r2SCAN run on Au3In (Pm-3m) finished: electronic DOS in a window of about ±0.2 eV centered on the Fermi energy = 0.291 states/eV per atom
r2SCAN run on Sn3Ge2SiN8 (Pm), +2% biaxial strain in the (001) plane, other dimensions held finished: mean nearest-neighbor separation = 1.881 Å, minimum first-shell coordination distance d_min of N = 1.743 Å, longest center-to-vertex distance in the N coordination polyhedron = 2.119 Å
MACE-MPA-0 (machine-learned potential) run on MgAg6P4 (P-6m2) finished: enthalpy of formation = 0.13 eV/atom
r2SCAN run on InAlN2 (Cm), +3.6% uniaxial strain along [010], other dimensions held finished: mean nearest-neighbor separation = 1.974 Å, minimum first-shell coordination distance d_min of Al = 1.886 Å, longest center-to-vertex distance in the Al coordination polyhedron = 2.033 Å